Simulation summary

Compound	Symmetry	Case	Method	Remark	Sc–Te nearest-neighbour bond length for charge 0 [Å]	Distance of the Sc atom from the lattice site, charge 0 [Å]
monoclinic arsenic telluride	-	Sc dopant on an As site (Sc(As)), 4i Wyckoff site, 6 Te neighbours, mean distance 2.87 Å	r2SCAN+rVV10	this charge state isn't settled	2.84	0.11
rhombohedral antimony telluride	R-3m	Sc dopant on a Sb site (Sc(Sb))	r2SCAN+rVV10	-	2.96	0.19